Calculated properties

monoclinic Ca2Fe2N3 in C2/m by r2SCAN meta-GGA → calculated minimum vertical gap between the valence and conduction bands 0.92 eV
tetragonal LaPd8 in I4/mmm by r2SCAN meta-GGA → bare Drude plasma energy 4.13 eV, lowest principal unscreened plasma frequency 4.03 eV, lowest plasmon excitation energy 9.16 eV, localised surface plasmon Q factor (−ε1/ε2) for 633 nm light 0.34, solar absorptivity of the opaque material 39 %, luminous transmittance of a 10 nm thick film 28 %